First-principles data

crystal; symmetry; functional; mean distance from the Ti site to its 8 nearest neighbours [Å]
WTi4; C2/m; r²SCAN; 2.826
Sc5TiRu8In2; P2/m; r²SCAN; 2.688